Simulation summary

| formula | symmetry | theory | calculated band gap [eV] |
|---|---|---|---|
| H$_8$As$_2$ClF | F-43m | r2SCAN+D3(BJ) | 5.2 |